Compound & Space group & Functional & Worst-axis resistivity scaling figure of merit ρ$_{0}$ × λ [×10⁻¹⁶ Ω m²] \\
\hline
Sr3Rh2Cu & R-3c & DFT-r2SCAN & 69.0 \\